DFT (LDA) gives AlN:Y (layered hexagonal, planarity enforced, 25% of cation sites, adjacent (0001) planes filled sequentially) (Al36Y12N48 periodic cell, no epitaxial constraint, relaxed lattice) (remark: not checked against measurements) a lattice constant a of 3.564 Å and a c-axis lattice constant of 4.219 Å. r2SCAN+rVV10 gives a Ruddlesden-Popper Sr4Ti3O10 supercell (2 f.u.) in which Ba replaces 2 of the Sr atoms (lowest arrangement found, stress-free, space group Cm, the ideal Ruddlesden-Popper cell's axes a ≤ b) (remark: not checked against measurements) an a of 3.922 Å, a cell parameter along the b axis of 3.922 Å, a c lattice parameter of 28.249 Å, a volume per formula unit of 217.31 Å³ and an average bond angle at the anions bridging octahedra of 178.4 degrees.